First-principles data

We ran SCAN+rVV10 on zinc-blende CdSe in F-43m (+1.2% biaxial strain in the (110) plane) and found that its total energy per atom referenced to zero strain is 1.667 meV/atom and its ⟨σ_∥⟩ (tension positive) is 1.005 GPa. We ran MACE-MPA-0 (machine-learned potential) on tetragonal SrTiPt₂Al in I4̄m2, tetragonal and found that its Voigt–Reuss–Hill shear modulus is 28.92 GPa, its Young's modulus (Voigt–Reuss–Hill average) is 77.71 GPa, its second-order elastic constant C11 is 115.6 GPa, its second-order elastic constant C12 is 62.52 GPa, its second-order elastic constant C13 is 69.77 GPa and its second-order elastic constant C33 is 110.1 GPa. When Ge3Si2C in P3m1 (+1% biaxial strain in the (10-10) plane) is calculated with SG4, the mean atomic volume is 18 A^3/atom. We ran PBEsol+SOC on hexagonal BaRh₃B₂ in P6/mmm, hexagonal (-1% biaxial strain in the (0001) plane) and found that its N(E) within ~0.2 eV of E_F is 0.346 states/eV per atom. When rhombohedral Hg₅SSeTe₃ in R3m, rhombohedral is calculated with PET-MAD-S 1.6 (machine-learned potential), the ΔH_f is -0.2 eV per atom. We ran rVV10 on SnZrS2Te2 in Cm and found that its ΔH_f is -0.7 eV per atom. When tetragonal TiRhPtAl in I4̄m2, tetragonal (on the lattice of TiCoPtAl) is calculated with PBEsol (remark: without LO-TO splitting), the highest Γ-point phonon frequency is 373 cm⁻¹. We ran HSE06 on orthorhombic CaPb₃Se₄ in Cmmm, orthorhombic and found that its ΔH_f is -1.0 eV per atom. We ran PET-OMAD-S (machine-learned potential) on monoclinic Si₃C₂ in Cm, monoclinic (+1.6% biaxial strain in the (001) plane, other dimensions held) and found that its frequency of the lowest Γ-point optical mode (negative values denote imaginary frequencies) is 153.9 cm⁻¹. When tetragonal ordered Mg₀.₅Zn₀.₅O in P4/nmm, tetragonal (+3% uniaxial strain along [100]) is calculated with PBEsol, the total energy per atom referenced to zero strain is 6.046 meV/atom and the uniaxial stress (tension positive) is 6.795 GPa. When trigonal Al₆P₅As in P3m1, trigonal (at 1.5 GPa) is calculated with PET-OMAD-S+D3(BJ) (machine-learned potential), the Tr(κ_L)/3 at room temperature is 38.19 W m⁻¹ K⁻¹, the κ_L (⊥ c, 300 K) is 44.12 W m⁻¹ K⁻¹, the lattice thermal conductivity κ_L along c at room temperature is 26.34 W m⁻¹ K⁻¹ and the lattice thermal conductivity (κ_xx + κ_yy + κ_zz)/3 at room temperature with one isotope per element is 38.19 W m⁻¹ K⁻¹. When In3AlP3Sb in Pmm2 (+1% biaxial strain in the (100) plane) is calculated with HSE06, the frequency of the lowest Γ-point optical mode (negative values denote imaginary frequencies) is 64.46 cm⁻¹. We ran r2SCAN on tetragonal TiTa₂Nb₅ in I4/mmm, tetragonal and found that its phonon-limited in-plane resistivity ρ_ab at room temperature is 32.19 μΩ-cm, its e-ph resistivity at room temperature (I ∥ c) is 33.08 μΩ-cm, its total EPC strength λ is 1.552 and its electronic MFP λ_e (T = 300 K) is 1.739 nm. We ran PBEsol on cubic Hf₄CB₃ in Pm3̄m, cubic and found that its N(E) within ~0.2 eV of E_F is 0.412 states/eV per atom, its Voigt–Reuss–Hill shear modulus is 116.6 GPa, its Young's modulus (Voigt–Reuss–Hill average) is 291.5 GPa, its second-order elastic constant C11 is 436.9 GPa, its second-order elastic constant C12 is 72.67 GPa and its second-order elastic constant C44 is 85.87 GPa. We ran HSE06 on cubic TiMo₃CN₃ in Pm3̄m, cubic (on the lattice of TiNb3CN3) and found that its N(E) within ~0.2 eV of E_F is 0.508 states/eV per atom. When trigonal Mg₂Hg₃Zn₃Te₈ in P3m1, trigonal is calculated with HSE06, the ΔH_f is -0.6 eV per atom. We ran PBEsol on tetragonal VW₃ in P4/mmm, tetragonal and found that its electrical resistivity at 300 K is 4 μΩ-cm. We ran r2SCAN on monoclinic Sr₂TlTaO₆ in C2/m, monoclinic and found that its electron band mass is 0.36 m0. When cubic CoAl₂ in Fm3̄m, cubic is calculated with PBEsol, the bulk modulus B_0 is 125 GPa. We ran PET-OMAD-S (machine-learned potential) on trigonal SiC in P3m1, trigonal (+3% uniaxial strain along [11-20]) and found that its total energy per atom referenced to zero strain is 12.15 meV/atom and its uniaxial stress (tension positive) is 12.34 GPa. When monoclinic La₂Ti₂O₇ in C2/m, monoclinic is calculated with SCAN (remark: doubtful: it includes the strain energy of another functional's geometry), the ΔH_f is -3.6 eV per atom. When orthorhombic TaRh₂ in Cmcm, orthorhombic (-1.2% biaxial strain in the (010) plane) is calculated with PBEsol, the N(E) within ~0.2 eV of E_F is 0.659 states/eV per atom, the total energy per atom referenced to zero strain is 5.359 meV/atom and the ⟨σ_∥⟩ (tension positive) is -4.896 GPa. When rhombohedral Hg₈S₆SeTe in R3m, rhombohedral is calculated with Stillinger-Weber (force field) (remark: without LO-TO splitting), the highest Γ-point phonon frequency is 344 cm⁻¹. When cubic Cu₂P in Fm3̄m, cubic is calculated with r²SCAN-L, the mean atomic volume is 14 A^3/atom.